First-principles data

At the r2SCAN on HSE06 geometries level, a complex of sulfur incorporated on the oxygen sublattice and zirconium incorporated on the hafnium sublattice (SO–ZrHf) in monoclinic hafnia (P2<sub>1</sub>/c, #14) (charge +1, spin 1/2, on the O site with 3 Hf at a mean 2.08 Å, about C1 symmetry, nucleus: Hf with 6 O at 2.06 to 2.18 Å and 1 S at 2.44 Å, 2.44 Å from the atom with the most spin) (remark: this charge is never the stable one; the isotropic part lacks core polarization) shows an isotropic component of the ¹⁷⁷Hf hyperfine tensor of -16.5 MHz and a ¹⁷⁷Hf anisotropic hyperfine parameter b (A∥ = a + 2b) of -0.86 MHz.